a free-standing (001) film of 2 cation layers cut from polar orthorhombic (Pca21) ZrO2, polar axis c, 1×2 cell, with 1 × (O²⁻ added on the positive face and O²⁻ taken off on the negative face) per 53 Å² cell, faces named by its polarization as cut by r²SCAN+rVV10 (remark: not checked against measurements; the film left that phase as it relaxed, and what it became depends on the search) => change from the bulk in the spacing between cation layers 1 and 2 (counted from the polarization's positive face) 0.1 %
polar o-phase (Pca21) HfO$_{2}$ (100) film with 2 layers of metal ions and vacuum on both sides, polar axis c, bare by r²SCAN+rVV10 (remark: this method missed its lab check; the film left that phase as it relaxed, and what it became depends on the search) => change from the bulk in the spacing between cation layers 1 and 2 (counted from the surface, mean of both faces) 3.7 %
polar o-phase (Pca21) Hf$_{0.5}$Zr$_{0.5}$O$_{2}$ (010) film with 12 layers of metal ions and vacuum on both sides, polar axis c, Hf and Zr in alternate planes, bare by r²SCAN+rVV10 (remark: this method missed its lab check) => change from the bulk in the spacing between cation layers 1 and 2 (counted from the surface, mean of both faces) -3.4 %, change from the bulk in the spacing between cation layers 2 and 3 (counted from the surface, mean of both faces) 0.2 %, change from the bulk in the spacing between cation layers 3 and 4 (counted from the surface, mean of both faces) -0.4 %, change from the bulk in the spacing between cation layers 4 and 5 (counted from the surface, mean of both faces) 0.0 %, change from the bulk in the spacing between cation layers 5 and 6 (counted from the surface, mean of both faces) -0.1 %, change from the bulk in the spacing between cation layers 6 and 7 (counted from the surface, mean of both faces) 0.0 %
free-standing (11-20)-cut membrane of corundum-structured Al$_{2}$O$_{3}$ (R-3c) comprising 8 cationic layers, indexed on a 4.8 × 4.8 × 13.0 Å cell, bare by r²SCAN+rVV10 (remark: this method missed its lab check) => change from the bulk in the spacing between cation layers 1 and 2 (counted from the surface, mean of both faces) -0.7 %, change from the bulk in the spacing between cation layers 2 and 3 (counted from the surface, mean of both faces) 0.3 %, change from the bulk in the spacing between cation layers 3 and 4 (counted from the surface, mean of both faces) 0.0 %, change from the bulk in the spacing between cation layers 4 and 5 (counted from the surface, mean of both faces) 0.0 %